[r²SCAN] diamond cubic Si (space group Fd-3m), Ir on Si's site, net spin 0 μB at charge +1 and 1 μB at charge 0 (remark: such energies were too low in their lab check): vertical emission energy if radiative (electron capture at charge +1) = 0.27 eV, vertical photoionization energy (electron release from charge 0) = 0.46 eV, vertical emission energy if radiative (hole capture at charge 0) = 0.31 eV, vertical photoionization energy (hole release from charge +1) = 0.51 eV
[r²SCAN] zinc-blende ZnSe (space group F-43m), Au on Zn's site, net spin 2 μB at charge +1 and 1 μB at charge 0 (remark: such energies were too low in their lab check): vertical emission energy if radiative (electron capture at charge +1) = 1.70 eV, vertical photoionization energy (hole release from charge +1) = 0.17 eV
[HSE] 4H-carborundum (space group P6_3mc, #186), N_C–Va_C center, on the hexagonal site of C and the quasi-cubic site of C, net spin 0 μB at charge +1 and 1 μB at charge 0, in a metastable form at charge +1 (remark: such energies were too low in their lab check): vertical emission energy if radiative (electron capture at charge +1) = 0.87 eV, vertical photoionization energy (electron release from charge 0) = 2.02 eV, vertical emission energy if radiative (hole capture at charge 0) = 1.13 eV, vertical photoionization energy (hole release from charge +1) = 2.27 eV
[r²SCAN] monoclinic gallia, Os_Ga, on the Ga site with 6 O neighbours at a mean 2.00 Å, net spin 3 μB at charge +2 and 2 μB at charge +1 (remark: such energies were too low in their lab check): vertical emission energy if radiative (electron capture at charge +2) = 0.99 eV, vertical photoionization energy (electron release from charge +1) = 2.60 eV
[HISS] h-boron nitride, B_N, net spin 0 μB at charge 0 and 1 μB at charge -1 (remark: such values missed their lab check): vertical emission energy if radiative (electron capture at charge 0) = 1.97 eV, vertical photoionization energy (electron release from charge -1) = 2.77 eV, vertical emission energy if radiative (hole capture at charge -1) = 3.49 eV, vertical photoionization energy (hole release from charge 0) = 4.29 eV
[r²SCAN] rutile stannic oxide (space group P4_2/mnm, #136), Si_Sn, net spin 1 μB at charge +1 and 0 μB at charge 0 (remark: one charge would lose its carrier to a band; such energies were too low in their lab check): vertical emission energy if radiative (electron capture at charge +1) = 1.50 eV, vertical photoionization energy (hole release from charge +1) = 0.28 eV
[r²SCAN] wurtzite zinc(II) oxide (space group P6_3mc, #186), Te_O, net spin 1 μB at charge +1 and 0 μB at charge 0 (remark: such energies were too low in their lab check): vertical emission energy if radiative (electron capture at charge +1) = 0.59 eV, vertical photoionization energy (hole release from charge +1) = 0.67 eV
[HISS] hafnium zirconate (space group Pc, #7), Rh_Hf, net spin 1 μB at charge -2 and 0 μB at charge -3, in a metastable form at charge -3 (remark: a lower electronic state was found; the host also self-traps holes; such values missed their lab check): vertical emission energy if radiative (hole capture at charge -3) = 4.08 eV
[HSE] wurtzite aluminium nitride (space group P6_3mc, #186), As_Al, net spin 1 μB at charge +1 and 0 μB at charge 0 (remark: one charge is never the lowest (negative U); such energies were too low in their lab check): vertical emission energy if radiative (electron capture at charge +1) = 1.23 eV, vertical photoionization energy (electron release from charge 0) = 4.10 eV, vertical emission energy if radiative (hole capture at charge 0) = 1.49 eV, vertical photoionization energy (hole release from charge +1) = 4.36 eV
[HISS] rhombohedral LaAlO3 (space group R-3c), Bi on Al's site, net spin 1 μB at charge +1 and 0 μB at charge 0 (remark: one charge is never the lowest (negative U); such values missed their lab check): vertical emission energy if radiative (electron capture at charge +1) = 1.40 eV, vertical photoionization energy (electron release from charge 0) = 4.11 eV, vertical emission energy if radiative (hole capture at charge 0) = 2.05 eV, vertical photoionization energy (hole release from charge +1) = 4.76 eV
[HISS] monoclinic hafnium dioxide (space group P2_1/c, #14), S_O–Va_O center, on the O site with 3 Hf neighbours at a mean 2.08 Å and the O site with 3 Hf neighbours at a mean 2.08 Å, net spin 0 μB at charge +2 and 1 μB at charge +1, in a metastable form at charge +1 (remark: it has rearranged away from the named sites; the host also self-traps holes; such values missed their lab check): vertical emission energy if radiative (hole capture at charge +1) = 3.72 eV, vertical photoionization energy (hole release from charge +2) = 6.08 eV
[HSE] cubic carbon (space group Fd-3m, #227), Cl_C, net spin 3 μB at charge 0 and 2 μB at charge -1 (remark: the spin is unsure; such energies were too low in their lab check): vertical emission energy if radiative (electron capture at charge 0) = 0.86 eV, vertical photoionization energy (electron release from charge -1) = 1.77 eV, vertical emission energy if radiative (hole capture at charge -1) = 3.53 eV, vertical photoionization energy (hole release from charge 0) = 4.43 eV
[DD-r2SCAN] α-quartz silicon dioxide, C_O–Li_i center, net spin 2 μB at charge +1 and 1 μB at charge 0, in a metastable form at charge +1 (remark: the pair isn't bound at some charges; such values missed their lab check): vertical emission energy if radiative (electron capture at charge +1) = 5.38 eV, vertical photoionization energy (electron release from charge 0) = 8.50 eV, vertical emission energy if radiative (hole capture at charge 0) = 2.08 eV, vertical photoionization energy (hole release from charge +1) = 5.20 eV
[DD-r2SCAN] beta-trisilicon tetranitride, P_Si–P_Si center, net spin 0 μB at charge +2 and 1 μB at charge +1 (remark: one charge is never the lowest (negative U); the pair isn't bound at some charges; such values missed their lab check): vertical emission energy if radiative (electron capture at charge +2) = 1.63 eV, vertical photoionization energy (electron release from charge +1) = 5.16 eV, vertical emission energy if radiative (hole capture at charge +1) = 1.79 eV, vertical photoionization energy (hole release from charge +2) = 5.32 eV
[r²SCAN] alpha-Al2O3 (space group R-3c), Ga on Al's site next to interstitial H, net spin 1 μB at charge 0 and 0 μB at charge -1 (remark: one charge is never the lowest (negative U); such energies were too low in their lab check): vertical emission energy if radiative (electron capture at charge 0) = 1.15 eV, vertical photoionization energy (electron release from charge -1) = 5.37 eV, vertical emission energy if radiative (hole capture at charge -1) = 1.78 eV, vertical photoionization energy (hole release from charge 0) = 6.00 eV
[HISS] rutile GeO2 (space group P42/mnm), Fe on Ge's site, net spin 4 μB at charge 0 and 5 μB at charge -1, in a metastable form at charge 0 (remark: such values missed their lab check): vertical emission energy if radiative (electron capture at charge 0) = 2.63 eV, vertical photoionization energy (electron release from charge -1) = 4.90 eV, vertical emission energy if radiative (hole capture at charge -1) = 0.14 eV, vertical photoionization energy (hole release from charge 0) = 2.41 eV
[HISS] wurtzite gallium(III) nitride, Va_Ga–F_i center, net spin 1 μB at charge +1 and 2 μB at charge 0 (remark: the spin is unsure; may be a broken-symmetry spin state; the same atoms are lower as another defect; such values missed their lab check): vertical emission energy if radiative (electron capture at charge +1) = 1.72 eV, vertical photoionization energy (electron release from charge 0) = 3.22 eV, vertical emission energy if radiative (hole capture at charge 0) = 0.84 eV, vertical photoionization energy (hole release from charge +1) = 2.34 eV